First-principles data

Formula & Space group & System & Functional & Remark & Result \\
\hline
4H-SiC & P6$_{3}$mc & complex of the carbon vacancy and a fluorine-on-carbon substitution, C_k–C_k site pair, M(q = +3) = 0 μ_B, M(q = +2) = 1 μ_B, with the q = +3 state metastable & HSE & - & ε(+3/+2) − E$_{v}$ 0.94 eV; E$_{c}$ − ε(+3/+2) 2.20 eV \\
1T-HfS$_{2}$ & P$\bar{3}$m1 & sodium-on-hafnium substitution & r2SCAN+rVV10 with HSE06 band edges + a polaron self-interaction correction & a charge may not be stable; may be too deep & ε(+1/-2) − E$_{v}$ 0.39 eV; E$_{c}$ − ε(+1/-2) 1.47 eV \\
added Mg atom in a-La$_{2}$Si$_{2}$O$_{7}$ & - & average of the lowest-energy sites of the cells & HSE06 on r2SCAN geometries & not checked against measurements; a learned potential made the glass; a charge between them is left out, as it didn't stay on the guest & ε(+2/0) − E$_{v}$ 4.71 eV \\
Ge$_{4}$SeS$_{3}$ & P$\bar{1}$ & ruthenium interstitial, chemically ordered alloy & r2SCAN+rVV10 with HSE06 band edges & a lower state may be missing; less sure for a partly filled d or f shell; a charge may not be stable & ε(-1/-2) − E$_{v}$ 0.94 eV; E$_{c}$ − ε(-1/-2) 0.68 eV \\
YAG (Y$_{3}$Al$_{5}$O$_{12}$) & Ia$\bar{3}$d & silver interstitial & DD-RSH-CAM & a lower state may be missing; the guest may have taken a host atom's site; less sure for a partly filled d or f shell; the host's gap may be too wide; this method missed its lab check & ε(+1/-1) − E$_{v}$ 6.88 eV; E$_{c}$ − ε(+1/-1) 1.20 eV \\
Mg$_{3}$CdTe$_{4}$ & P$\bar{4}$3m & arsenic interstitial, chemically ordered alloy & DD-RSH-CAM & a lower state may be missing; spin-orbit coupling matters here, and is left out; this method missed its lab check & ε(+1/-1) − E$_{v}$ 1.72 eV; E$_{c}$ − ε(+1/-1) 1.64 eV \\
alpha-quartz SiO$_{2}$ & - & complex of the silicon vacancy and a phosphorus-on-silicon substitution, total magnetic moment 1 μB for q = -2 and 0 μB for q = -3, metastable configuration at q = -2 & DD-r2SCAN & one charge is never the lowest (negative U); an unsure charge correction & ε(-2/-3) − E$_{v}$ 6.79 eV; E$_{c}$ − ε(-2/-3) 3.79 eV \\
wurtzite AlN & P63mc & Ca on Al's site next to a vacancy of N, net spin 0 μB at charge +2 and 1 μB at charge +1 & HISS & this method missed its lab check & ε(+2/+1) − E$_{v}$ 1.92 eV; E$_{c}$ − ε(+2/+1) 4.70 eV \\